DFT results

compound & space group & system & method & result \\
\hline
AsCu$_{3}$SSe$_{3}$ & R3m & at p = 1 GPa & GGA-PBEsol & density of states within about 0.2 eV of the Fermi level 0.388 states/eV per atom \\
Al$_{2}$CaNi$_{3}$ & P6/mmm & - & HSE & shear modulus (Hill average) 69.79 GPa; Young's modulus (Hill average) 172.9 GPa; elastic constant C11 186.3 GPa; elastic constant C12 54.22 GPa; elastic constant C13 69.47 GPa; elastic constant C33 244.2 GPa \\
Y4ZnGe3 & P4/mmm & - & HSE & calculated band gap 0.00 eV \\
HfS$_{2}$Se$_{2}$Ti & P-3m1 & at p = 6 GPa & r²SCAN+D3(BJ) & lattice constant a 3.498 Å; lattice constant c 11.16 Å; density 6.292 g/cm³; mean distance to the nearest neighbour 2.510 Å; mean distance from the Hf site to its 6 nearest neighbours 2.500 Å \\
BaSr3SnGe3 & Pmm2 & - & HISS & density of states within about 0.2 eV of the Fermi level 0.251 states/eV per atom \\
Ba$_{2}$O$_{6}$YZr & C2/m & -2.4% isotropic strain within the (001) plane & GAM & volume 16.0 Å³/atom \\
HfSi$_{2}$W & Imm2 & - & r²SCAN+D3(BJ)-ATM+SOC & calculated band gap 0.00 eV \\
CsAgOsO4 & I-4 & - & r²SCAN+D3(BJ) & calculated smallest direct gap 0.936 eV \\
Al4P2AsSb & Amm2 & +1.5% biaxial strain in the (001) plane, other dimensions held & M06-2X & calculated band gap 3.42 eV \\
GaHfNbTi & Cmm2 & - & HSE & calculated band gap 0.00 eV \\
H$_{5}$KNa$_{2}$Zn & Immm & -0.5% isotropic strain within the (001) plane & HSE & calculated band gap 1.91 eV \\
AlRh & P4/mmm & - & HSE03 & density of states within about 0.2 eV of the Fermi level 0.197 states/eV per atom; mean Fermi velocity 6.704 10⁵ m/s \\
AuNiPdSn$_{2}$ & P3m1 & - & r²SCAN & lowest optical phonon at the zone centre (negative if imaginary) 57.22 cm⁻¹ \\
Cd3Zn5O8 & P3m1 & - & r²SCAN+rVV10 & volume 13.2 Å³/atom \\
Al2Te2BrI & Cm & - & HSE06+D3 & calculated smallest direct gap 2.708 eV \\
AlKSi & P-6m2 & - & GGA-PBEsol & lowest optical phonon at the zone centre (negative if imaginary) 101.2 cm⁻¹ \\